Calculated properties

| crystal | space group | method | result |
|---|---|---|---|
| Mg3NiPt2Sn3 | #119 | DFT (r2SCAN) | share of sunlight that a flat surface absorbs 27 %; plasmonic quality −ε1/ε2 at 633 nm 1.28; reflectance at 633 nm 70 %; transmittance of daylight through a film 10 nm thick 48 %; contrast of the reflectance between polarisations at 633 nm 1 points; mean ε2 of the transitions between bands from 800 to 2500 nm 24.9 |
| CNTh | #12 | r2SCAN+rVV10 | volume 16.8 Å³ per atom |